low-density a-InGaZnO₄ model with ρ = 5.24 g·cm⁻³, In atom (with a share of the trapped electrons; neighbours O at 2.09, 2.18, 2.19 and 2.19 Å; nearest metal In at 2.86 Å; 2.59 Å from the defect) at interstitial H (charge -1; as a hydroxyl; nearest metals In at 2.6 Å, Zn at 2.6 Å, Ga at 3.0 Å, Ga at 3.0 Å and Ga at 3.1 Å) | HSE06 on r²SCAN geometries (remark: such values missed their lab check, which had only other elements; a learned potential made the glass; metals trap two of the electrons, and in HSE06 such forms are almost never as stable as charge +1) | C_Q (e²qQ/h) of ¹¹⁵In 128 MHz | η (EFG) 0.12